First-principles data

Task: estimate the MACE-MPA-0 (machine-learned potential) result for BaSrTi2O6 (No. 225) (remark: doubtful: the cell and its end members may not have kept one structure).
Answer: SrTiO3–BaTiO3 mixing energy (I4/mcm endmembers as reference) 6.666 meV per atom